Simulation summary

amorphous InGaZnO4 of low density (5.24 g/cm³), Zn atom (neighbours O at 1.86, 1.94, 2.14 and 2.17 Å; H at 1.76 Å; nearest metal Zn at 2.87 Å; 1.76 Å from the defect) at interstitial H (charge 0; as H on metal; nearest metals Zn at 1.8 Å, Ga at 3.1 Å, Zn at 3.2 Å, In at 3.2 Å and In at 3.3 Å) | HSE06 on r2SCAN geometries (remark: a learned potential made the glass; the isotropic part lacks core polarization; this form is never the stable one in HSE06) | contact hyperfine coupling to the Zn-67 nucleus: -82.0 MHz | smallest-magnitude principal value of the ⁶⁷Zn hyperfine tensor: -62.0 MHz | ⁶⁷Zn hyperfine tensor eigenvalue of second-largest magnitude: -84.0 MHz | ⁶⁷Zn hyperfine principal value (largest in magnitude): -101 MHz
amorphous InGaZnO_x (In/Ga/Zn molar ratio 1/3/6), Zn atom (neighbours O at 1.92, 2.00 and 2.07 Å; nearest metal Ga at 2.89 Å; 1.8 Å from the defect) with the most spin in its sphere at an O vacancy (charge +1; the missing O was bonded to 1 In, 1 Ga and 2 Zn; nearest metals Zn at 1.8 Å, Zn at 1.9 Å, Ga at 2.3 Å, In at 2.5 Å and Zn at 2.8 Å) | r2SCAN (remark: not checked against measurements; a learned potential made the glass; the isotropic part lacks core polarization; this form is never the stable one in HSE06) | contact hyperfine coupling to the Zn-67 nucleus: 288 MHz | smallest-magnitude principal value of the ⁶⁷Zn hyperfine tensor: 278 MHz | ⁶⁷Zn hyperfine tensor eigenvalue of second-largest magnitude: 280 MHz | ⁶⁷Zn hyperfine principal value (largest in magnitude): 305 MHz